DFT results

- beta-Ga₂O₃ (C2/m), O vacancy, O_3c site (two Ga_tet neighbors), charge 0, directional avg.: PBEsol (partly with r2SCAN force constants) + T-matrix and Boltzmann transport (remark: the same calculation in r2SCAN missed its lab check; a lower structure may have been missed; this charge state may not be the stable one) κ_ph (T = 300 K, n_def = 1 × 10¹⁷ cm⁻³) 17.0 W/m·K, phonon thermal conductivity at 300 K and a defect density of 1 × 10¹⁸ cm⁻³ 16.9 W/m·K, phonon contribution to the thermal conductivity at 300 K with 1 × 10¹⁹ defects per cm³ 16.7 W/m·K, κ_ph (T = 300 K, N_def = 1 × 10²⁰ cm⁻³) 15.1 W/m·K, phonon thermal conductivity at 300 K and a defect density of 1 × 10²¹ cm⁻³ 10.2 W/m·K
- wurtzite-structure AlN with 33.3% of its cation sites occupied by Gd, (0001) film, equibiaxial strain +1%, one SQS realization, cell contents Al₃₂Gd₁₆N₄₈: DFT (PBEsol) (remark: not checked against measurements) cell parameter a 3.388 angstrom, c 5.165 angstrom
- prereaction complex for the ligand exchange ScBr₃(g) + Si₂H₆(g) → ScHBr₂(g) + SiH₃SiH₂Br(g), singlet state: ωB97X-D3(BJ) entropy relative to the separated reactants at 298 K and 1 bar -149.3 J/(mol K), Sc–Si distance for the extra bond between the two reactants 2.89 angstrom, Mayer bond index of the additional Sc–Si bond joining the two reactants 0.29, Sc–H distance for the extra bond between the two reactants 2.27 angstrom, Mayer bond index of the additional Sc–H bond joining the two reactants 0.16, Hirshfeld group charge Q of the atoms originating from the first reactant -0.21 e
- perovskite BaTiO₃:Sn (2 Sn_Ti per 8 f.u.), single SQS realization, lattice and atoms fully relaxed at zero pressure, Cm, axes a_pc ≤ b_pc ≤ c_pc: DFT-LDA (remark: the same calculation in r2SCAN+rVV10 missed its lab check; the cell is polar, so this may be a frozen ferroelectric's response) ω_soft (E ∥ a) 137 cm-1, frequency of the b-polarised soft phonon 137 cm-1, soft-mode frequency (E ∥ c) 135 cm-1, a-axis soft-mode contribution normalized to the a-axis ionic dielectric constant 0.21, ratio of the soft-mode dielectric strength to the ionic permittivity along b 0.21, soft-mode dielectric strength normalised to the sum over all polar phonons (E ∥ c) 0.11